First-principles data

When RuCuGa2 (P4/mmm) (on the lattice of RuIrGa2) is calculated with vdW-DF2 (remark: doubtful), the mean carrier speed at the Fermi energy is 5.146 10⁵ m/s.

Measurements on unstrained BN (hexagonal, P63/mmc) find a band gap of 6.4 eV (approximate). We ran r²SCAN+rVV10 on boron nitride (Fmm2) (+4.5% shear, axes [001] and [100]) and found that its theoretical band gap is 3.88 eV.